First-principles data

Cu2LiTlBr4 in I222 / HSEsol / calculated direct gap Eg,dir: 3.644 eV / harmonic mean of the directional hole effective masses: 1.097 m0 / shear modulus (VRH average): 5.71 GPa / Hill Young's modulus EH: 15.17 GPa / Voigt-Reuss-Hill Poisson ratio ν_VRH: 0.330 / longitudinal wave speed cL in a polycrystal: 2.109 km s⁻¹